[HSE06] HfO2 (space group Pca21, no. 29), complex formed by an Y-for-Hf substitution and an Y-for-Hf substitution, lowest-energy configuration for each charge state (remark: not checked against measurements): ΔE_f (q = 0) at a hydrostatic volume change ΔV/V_0 = -1.5% = 384 meV, ΔE_f (q = 0) at a hydrostatic volume change ΔV/V_0 = +1.5% = -374 meV, formation enthalpy change of the defect in charge state 0 with -2% equibiaxial strain in the (001) plane = 635 meV, formation enthalpy change of the defect in charge state 0 with +2% equibiaxial strain in the (001) plane = -607 meV, change in defect formation energy at -1% strain under uniaxial stress along [100], charge state 0 = 57 meV, change in defect formation energy at +1% strain under uniaxial stress along [100], charge state 0 = -59 meV